Simulation summary

## PtAgCu2 (R-3m), (11-20) face, t_film = 4.1 Å
EAM (force field) results
surface energy: 1.9 J/m2

## Ti2TaMo6 (C2/m), (010) face, t_film = 19.8 Å
optB88-vdW results
remark: doubtful: it includes the strain energy of another functional's geometry
surface energy: 2.8 J/m2

## dimanganese boride (I4/mcm), (101) face, t_film = 4.7 Å
DFT (PBEsol) results
remark: doubtful
surface energy: 3.5 J/m2

## Au2SiTe4 (I-42m), (101) face, t_film = 15.6 Å
r²SCAN+SOC results
remark: doubtful: it includes the strain energy of another functional's geometry
surface energy: 0.2 J/m2

## MnFe2Co3 (Cmmm), (010) face, t_film = 8.0 Å
DFT (r2SCAN) results
remark: doubtful: it includes the strain energy of another functional's geometry
surface energy: 2.3 J/m2

## Cu8GaAl2 (P-1), (100) face, t_film = 7.1 Å
DFT (r2SCAN) results
surface energy: 1.7 J/m2

## Ti (P6/mmm), (10-11) surface, 20.5 Å film
SG4 results
remark: doubtful: it includes the strain energy of another functional's geometry
surface energy: 2.3 J/m2
experiment: Ti (phase not stated): mean surface energy 1.7 J/m² (high temperature, printed temperature unit doubtful)

## YInGaN3 (P21), (100) face, t_film = 10.6 Å
PET-OMat-S+D3(BJ) (machine-learned potential) results
surface energy: 1.7 J/m2